DFT results

| Crystal | Space group | Case | Method | Remark | Result |
|---|---|---|---|---|---|
| Ge6Ni7Zr4 | Im-3m, cubic | neutral zirconium vacancy (V_Zr), 34-atom host supercell | r2SCAN+rVV10 | - | electronic density of states near the Fermi level (within about 0.4 eV) 0.678 states/eV per atom |
| BaSr2AlO | P4/mmm | - | r2SCAN+rVV10 | - | electronic density of states near the Fermi level (within about 0.4 eV) 0.666 states/eV per atom |
| Rb3TlTa2S2Br10 | Pmm2 | - | TPSS | doubtful: it includes the strain energy of another functional's geometry | mixing energy relative to Tl2TaSBr5 and Rb2TaSBr5 in the I4mm structure 1.376 meV per atom |
| BiCuSr | P-6m2, hexagonal | - | PBEsol | - | atomic volume 27.2 Å3/atom |